Calculated properties

freestanding Hf₀.₅Zr₀.₅O₂ membrane with (100) faces and 6 cation layers, derived from the polar oIII polymorph (Pca2_1), polar axis c, Hf and Zr in alternate planes, with 1 × (O added as a peroxide) on each face per 26 Å² cell by PBEsol on r2SCAN+rVV10 geometries (remark: not checked against measurements; the bare film is only metastable) -> energy change from the bare film (per O added as a peroxide, taking up O2, negative if favorable) -0.081 eV